Calculated properties

When the BaSc2Te4 (100) surface (Pnma) is calculated with the study of adsorption in HSE06 (starting from r2SCAN's structures), the E_ads of H2O (HSE06) is -0.86 eV.
We ran the study of adsorption in HSE06 (starting from r2SCAN's structures) on the strontium metaniobate (100) surface (Amm2) (slab: large) and found that its E_ads of H2O (HSE06) is -1.39 eV, its E_ads of NH3 (HSE06) is -1.65 eV and its ΔE_ad(H2O) − ΔE_ad(NH3) from hybrid DFT (HSE06) is 0.26 eV.
We ran the study of adsorption in HSE06 (starting from r2SCAN's structures) on the (10-14) surface of CaGe(BO3)2 (R-3) and found that its E_ads of H2O (HSE06) is -0.88 eV.
We ran the study of adsorption in HSE06 (starting from r2SCAN's structures) on the LaBi2CuO4Br2 (001) surface (I-4m2) (slab: large) and found that its E_ads of H2O (HSE06) is -0.47 eV, its E_ads of NH3 (HSE06) is -0.80 eV and its ΔE_ad(H2O) − ΔE_ad(NH3) from hybrid DFT (HSE06) is 0.33 eV.
When the Li2ThI6 (10-10) surface (P-31c) (slab: large) is calculated with the study of adsorption in HSE06 (starting from r2SCAN+rVV10's structures), the E_ads of H2O (HSE06) is -0.72 eV.
When the NaAgGa2O4 (010) surface (Pc) (slab: large) is calculated with the study of adsorption in HSE06 (starting from r2SCAN's structures), the E_ads of H2O (HSE06) is -0.84 eV.
When the GaAl5O9 (100) surface (C2/m) is calculated with the study of adsorption in HSE06 (starting from r2SCAN's structures), the E_ads of H2O (HSE06) is -0.44 eV.
We ran the study of adsorption in HSE06 (starting from r2SCAN's structures) on the (20-1) surface of MnTi7O16 (P21/m) and found that its E_ads of H2O (HSE06) is -0.76 eV, its E_ads of NH3 (HSE06) is -1.28 eV and its ΔE_ad(H2O) − ΔE_ad(NH3) from hybrid DFT (HSE06) is 0.52 eV.